formula & system & theory & remark & energy of the transition state relative to the neutral passivated site alone and a hole at the valence edge of Si [eV] & energy of the final state relative to the neutral passivated site alone and a hole at the valence edge of Si [eV] \\
\hline
Si(001) surface covered with Si₂N₂O & Si dangling bond (backed by three Si, a centre of the Pb family) near the interface, 0.8 Å into the Si from interface 1, total charge +1, reaction: Si-H → bare Si + H in a nearby bond & HISS & one path at one site in one model; the same calculation in HSE06 missed its lab check & 2.19 & 1.21 \\
Si(001) surface covered with SiO₂ & Si dangling bond (backed by three Si, a model of the Pb1 centre) near the interface, 0.6 Å into the Si from interface 2, total charge +1, reaction: Si-H → bare Si + H in a nearby bond & HISS & one path at one site in one model; the same calculation in HSE06 missed its lab check & 2.42 & 1.61 \\